Mn₄CdMgTe₆ [P3m1]; SevenNet-0 (machine-learned potential) (remark: not the ground state); incompressibility: 36 GPa
MoN2 [Fd-3m]; HSE06 hybrid DFT; lowest zone-centre optic mode frequency (negative when imaginary): 66.40 1/cm
CaBa₃Se₄ [P4/mmm], -1.5% uniaxial strain along [110]; r2SCAN meta-GGA; average transverse strain: 0.213 %
C₂Si₃ [Cm]; vdW-DF-cx (remark: doubtful: it includes the strain energy of another functional's geometry); formation energy from the elements: 0.47 eV per atom
Cs2K2OI2 [I4/mmm]; r2SCAN meta-GGA; electron band mass: 0.36 m_0
CuVTi₂ [P4₂/mmc]; BEEF-vdW; N(E) within ~0.4 eV of E_F: 1.165 states/eV per atom
Ga₃AuNi₄ [P4/mmm]; DFT (PBEsol); formation energy from the elements: -0.34 eV per atom
Pb4Ta2O9 [P63/m]; MACE-MPA-0 (machine-learned potential); elastic stiffness constant C44: 23.26 GPa; polycrystalline Poisson's ratio ν (Hill average): 0.373; polycrystalline longitudinal elastic wave velocity v_l: 3.712 km/s; transverse acoustic velocity v_T in polycrystalline form: 1.672 km/s; Debye characteristic temperature from elastic data: 218.6 K
BaSe3 [P-421m], +2.4% uniaxial strain along [100]; r2SCAN meta-GGA (remark: without LO-TO splitting); highest optical phonon frequency at Γ: 254 1/cm
ScHf2Cu3 [P4/mmm], on the lattice of ScHf2Rh3; DFT (PBEsol); N(E) within ~0.2 eV of E_F: 1.145 states/eV per atom; polarization-averaged intraband plasma energy: 4.344 eV; basal-plane Drude plasma energy ħω_p: 4.462 eV; ħω_p,c: 4.099 eV; bulk resistivity × MFP, directional mean: 9.246 10⁻¹⁶ Ω m²; product of resistivity and electron mean free path in the ab plane: 8.274 10⁻¹⁶ Ω m²
Sn₆SiGe₃ [R3m]; PBEsol+D3 (remark: doubtful: it includes the strain energy of another functional's geometry); energy of mixing ΔE_mix (reference states: Sn₃Ge₂ and Sn₃Si₂, both in space group R3m): -0.471 meV atom⁻¹
TiSrBr₆ [R3̄m]; r2SCAN meta-GGA; cell volume per atom: 41.1 Å³ per atom